A Li dopant on a Zn site (LiZn) in indium gallium zinc oxide (InGaZnO₄) (P2/m) (Ga and Zn ordered in rows, charge 0, spin 1/2, about C1 symmetry, nucleus: Ga with 4 O at 1.84 to 1.87 Å, 2.66 Å from the atom with the most spin) was studied in HSE06 (remark: the isotropic part lacks core polarization), where its smallest-magnitude principal value of the ⁶⁹Ga hyperfine tensor equals -31.5 MHz, its intermediate-magnitude principal value of the ⁶⁹Ga hyperfine tensor equals -31.9 MHz and its gallium-69 hyperfine parameter along the principal axis of strongest coupling equals -32.7 MHz. Within HSE06, Co at an interstitial site (Coᵢ) in gallium mononitride (GaN) (charge +1, spin 1, about C3v symmetry, nucleus: Ga with 4 N at 1.86 to 2.06 Å and 1 Co at 2.26 Å, 2.26 Å from the atom with the most spin, mean of 3 alike) (remark: the isotropic part lacks core polarization) is found to have a smallest-magnitude principal value of the ⁶⁹Ga hyperfine tensor of -24.2 MHz, an intermediate-magnitude principal value of the ⁶⁹Ga hyperfine tensor of -27.5 MHz and a gallium-69 hyperfine parameter along the principal axis of strongest coupling of -27.5 MHz. Within HSE06, interstitial N in beta-Ga2O3 (C2/m) (charge +2, spin 1/2, about C1 symmetry, nucleus: Ga with 3 O at 1.79 to 1.82 Å and 1 N at 1.98 Å, 1.98 Å from the atom with the most spin) (remark: the isotropic part lacks core polarization) is found to have a smallest-magnitude principal value of the ⁶⁹Ga hyperfine tensor of -36.2 MHz, an intermediate-magnitude principal value of the ⁶⁹Ga hyperfine tensor of -39.6 MHz and a gallium-69 hyperfine parameter along the principal axis of strongest coupling of -45.9 MHz. Within HSE06, an O dopant on a P site (OP) in gallium monophosphide (GaP) (charge 0, spin 1/2, about C3v symmetry, nucleus: Ga with 3 P at 2.36 Å, with the most spin) (remark: the isotropic part lacks core polarization) is found to have a smallest-magnitude principal value of the ⁶⁹Ga hyperfine tensor of 1581 MHz, an intermediate-magnitude principal value of the ⁶⁹Ga hyperfine tensor of 1581 MHz and a gallium-69 hyperfine parameter along the principal axis of strongest coupling of 1824 MHz. A vacancy of Ga next to interstitial H in zinc-blende GaAs (F-43m) (charge -1, spin 1/2, about Cs symmetry, nucleus: Ga with 4 As at 2.43 to 2.47 Å, 2.43 Å from the atom with the most spin, mean of 2 alike) was studied in HSE06 (remark: probably depends on the cell's size; the isotropic part lacks core polarization), where its smallest-magnitude principal value of the ⁶⁹Ga hyperfine tensor equals -33.8 MHz, its intermediate-magnitude principal value of the ⁶⁹Ga hyperfine tensor equals -37.6 MHz and its gallium-69 hyperfine parameter along the principal axis of strongest coupling equals -39.6 MHz.